Computed values

Calculations on the Al_Sn-N_O associate in tetragonal rutile SnO2 (charge -1, spin 1/2, about C2v symmetry, nucleus: Sn with 5 O at 2.07 to 2.09 Å and 1 N at 2.11 Å, 2.11 Å from the atom with the most spin, mean of 2 alike) with DD-PBE0 on HSE06 geometries (remark: the isotropic part lacks core polarization) yield a Fermi contact term of the ¹¹⁹Sn hyperfine interaction of 466 MHz and an axial component b of the tin-119 hyperfine tensor (A∥ = A_iso + 2b) of 11.3 MHz.